Simulation summary

Formula & Symmetry & Case & Method & Result \\
\hline
GeBi4S7 & #8 & neutral S interstitial (S_i), 36-atom cell, from the pure elements & r2SCAN+rVV10 & formation enthalpy 0.76 eV \\
calcium carbonate & #2 & (001) slab, 12.5 Å film & HISS & calculated energy band gap 7.12 eV \\